Simulation summary

DFT-PBEsol gives the band of the C-O stretch of CO bonded to Mo (the lower in wavenumber of 2 such; 4 modes per cell) at the reacting site after the step Mo(CO)6 → Mo(CO)5* + CO on hydroxylated (101) face of α-cristobalite SiO2 with 4.9 OH nm⁻² present as single silanols (1.6 nm² cell) (remark: not checked against measurements; the product may have lower forms) an IR intensity per cell with the field normal to the surface of 730 km/mol.

DFT-PBEsol gives the band of the C-H stretch of CH2 bonded to C and N (the highest in wavenumber of 3 such; 2 modes per cell) at the reacting site after the step Hf(NEtMe)4 → Hf(NEtMe)3* + NEtMe* on Si3N4(0001) (β phase, clean surface) (1.5 nm² cell) (remark: not checked against measurements; the product may have lower forms) an IR intensity per cell with the field normal to the surface of 0.4 km/mol.

DFT-PBEsol predicts that the band of the rock of CH3 bonded to N (the 3rd highest in wavenumber of 3 such; 4 modes per cell) at the reacting site after the step Si-H* + HfCp(NMe2)3 → Si-Hf(C5H5)(NMe2)2* + HNMe2 on (2×1)-reconstructed Si(100) surface with each dimer atom capped by a single H (1.2 nm² cell) (remark: not checked against measurements; the product may have lower forms) has an IR intensity per cell with the field normal to the surface of 0.3 km/mol.

rev-vdW-DF2 predicts that the band of the bend of OH bonded to two Al (the 4th highest in wavenumber of 4 such; 3 modes per cell) at the reacting site after the step O-H* + Hf(MeCp)2Me(OMe) → O-Hf(MeCp)2(OMe)* + CH4 on hydroxylated α-Al2O3(0001) surface with 15.3 bridging OH groups per nm² (1.4 nm² cell) (remark: not checked against measurements; the product may have lower forms; less sure, as it couples to atoms that were held) has an IR intensity per cell with the field normal to the surface of 13 km/mol.

rev-vdW-DF2 predicts that the band of the rock of SiH2 bonded to Si (mixed with the wag of SiH2 bonded to Si; one mode per cell) at the reacting site after the step Si2H6(g) → Si2H5* + H* (at the two atoms of one dimer (bare Si and bare Si)) on clean Si0.75Ge0.25(001)-2×1 (2.4 nm² cell) (remark: not checked against measurements; the product may have lower forms) has an IR intensity per cell with the field normal to the surface of 13 km/mol.

DFT-PBEsol predicts that the band of the antisymmetric Mo-C stretch of C bonded to Mo and O (mixed with the skeletal bend at Mo bonded to five C and O; skeletal bend at C bonded to Mo and O; the lower in wavenumber of 2 such; one mode per cell) at the reacting site after the step Mo(CO)6 → Mo(CO)5* + CO on hydroxylated m-HfO2(-111) with 2.3 terminal and 2.3 bridging OH groups per nm² (1.3 nm² cell) (remark: not checked against measurements; the product may have lower forms) has an IR intensity per cell with the field normal to the surface of 0.4 km/mol.

r²SCAN+rVV10 predicts that the band of the antisymmetric deformation of CH3 bonded to Al and Si (mixed with the antisymmetric deformation of CH3 bonded to Si; 2 modes per cell) at the reacting site after the step SiMe3(NMe2) → SiMe3* + NMe2* on bare AlN(10-10) (0.9 nm² cell) (remark: not checked against measurements; the product may have lower forms) has an IR intensity per cell with the field normal to the surface of 3.2 km/mol.